{"compound": "LaCmCl6", "space_group": "P-6", "method": "LDA (VWN)", "remark": "doubtful: it includes the strain energy of another functional's geometry", "mixing energy of CmCl3 and LaCl3 in the P63/m structure [meV atom⁻¹]": 4.784}